{"formula": "RuWTa₂", "sg": "Fm3̄m", "case": "(110) facet", "xc": "r2SCAN", "E_surf [J m-2]": 3.13}
{"formula": "Ti5NbTe2", "sg": "P-4m2", "case": "(001) surface", "xc": "r²SCAN+rVV10", "E_surf [J m-2]": 1.77}
{"formula": "Cd₇Sr₆K₂Ge₃₉", "sg": "R3", "case": "(21̄1̄3) facet", "xc": "r²SCAN+rVV10", "remark": "may be polar", "E_surf [J m-2]": 0.81}
{"formula": "wurtzite LaN", "sg": "P6₃mc", "case": "(0001) facet", "xc": "r2SCAN", "remark": "may be polar", "E_surf [J m-2]": 0.93}
{"formula": "WBeN₂", "sg": "P6₃mc", "case": "(101̄3) facet", "xc": "r²SCAN+rVV10", "remark": "may be polar", "E_surf [J m-2]": 3.27}
{"formula": "In₂BrCl₂", "sg": "P4/mmm", "case": "(102) facet", "xc": "r²SCAN+rVV10", "E_surf [J m-2]": 0.01}
{"formula": "Ga₃Fe₁₃", "sg": "Amm2", "case": "(001) facet", "xc": "r2SCAN", "E_surf [J m-2]": 2.07}
{"formula": "RbCs₃Te₃S₃", "sg": "P1", "case": "(101) facet", "xc": "r²SCAN+rVV10", "E_surf [J m-2]": 0.26}
{"formula": "Ga₂La₂PbBaO₈", "sg": "P1̄", "case": "(011) facet", "xc": "r2SCAN", "E_surf [J m-2]": 0.63}
{"formula": "Sn₃PbO₈", "sg": "P2/m", "case": "(201̄) facet", "xc": "r²SCAN+rVV10", "E_surf [J m-2]": 1.42}
{"formula": "AuCu₂PSe₄", "sg": "I4̄2m", "case": "(110) facet", "xc": "r2SCAN", "E_surf [J m-2]": 0.27}
{"formula": "AlV₃Zr₂", "sg": "P6₃/mmc", "case": "(213̄0) facet", "xc": "r2SCAN", "E_surf [J m-2]": 1.95}
{"formula": "Bi₈Sm", "sg": "P3̄m1", "case": "(011̄3) facet", "xc": "r²SCAN+rVV10", "E_surf [J m-2]": 0.30}
{"formula": "BiAl₅Ga₄Sb₆As₂", "sg": "P1", "case": "(100) facet", "xc": "r2SCAN", "E_surf [J m-2]": 0.58}
{"formula": "NbTlI₃Br₂Cl", "sg": "Cc", "case": "(201̄) facet", "xc": "r²SCAN+rVV10", "E_surf [J m-2]": 0.19}
{"formula": "Ti₂LiO₄ spinel", "case": "(100) facet", "xc": "r2SCAN", "E_surf [J m-2]": 1.12}
{"formula": "Ag2CdGeO4", "sg": "I-4", "case": "(001) surface", "xc": "r2SCAN", "E_surf [J m-2]": 0.58}
{"formula": "Sb₅Se₈", "sg": "F4̄3m", "case": "(111) facet", "xc": "r²SCAN+rVV10", "E_surf [J m-2]": 0.24}
{"formula": "Hg₅Ba", "sg": "P6/mmm", "case": "(213̄1) facet", "xc": "r2SCAN", "remark": "perhaps lowered by a distortion", "E_surf [J m-2]": 0.40}
{"formula": "Sn₂Ni", "sg": "Fm3̄m", "case": "(211) facet, no spin", "xc": "r2SCAN", "E_surf [J m-2]": 0.79}
{"formula": "Al₃SbTe₃", "sg": "Amm2", "case": "(133) facet", "xc": "r²SCAN+rVV10", "E_surf [J m-2]": 0.45}
{"formula": "Bi2SbTe", "sg": "R-3m", "case": "(10-17) surface", "xc": "r²SCAN+rVV10", "E_surf [J m-2]": 0.41}
{"formula": "Cs₂Te₃", "sg": "Cmc2₁", "case": "(201) facet", "xc": "r²SCAN+rVV10", "E_surf [J m-2]": 0.30}
{"formula": "LiY3ZnAs4", "sg": "R3m", "case": "(10-17) surface", "xc": "r²SCAN+rVV10", "E_surf [J m-2]": 0.81}
{"formula": "BeSi₂CN₂", "sg": "I4̄m2", "case": "(100) facet", "xc": "r²SCAN+rVV10", "E_surf [J m-2]": 3.23}
{"formula": "Ru₃VC", "sg": "Pm3̄m", "case": "(310) facet", "xc": "r2SCAN", "E_surf [J m-2]": 2.05}
{"formula": "PbGeTe2", "sg": "R3m", "case": "(21-34) surface", "xc": "r²SCAN+rVV10", "E_surf [J m-2]": 0.41}
{"formula": "Pt2Al", "sg": "Fm-3m", "case": "(311) surface", "xc": "r2SCAN", "E_surf [J m-2]": 1.98}
{"formula": "In₃Li₂Ge₃", "sg": "Imm2", "case": "(051) facet", "xc": "PBEsol", "E_surf [J m-2]": 0.70}
{"formula": "Sn₂CdHgCs₄", "sg": "C2/m", "case": "(010) facet", "xc": "r²SCAN+rVV10", "E_surf [J m-2]": 0.23}
{"formula": "Ti₂ScN₃", "sg": "Immm", "case": "(010) facet", "xc": "r2SCAN", "E_surf [J m-2]": 1.44}
{"formula": "Rb2Pt", "sg": "Fm-3m", "case": "(111) surface", "xc": "r2SCAN", "E_surf [J m-2]": 0.17}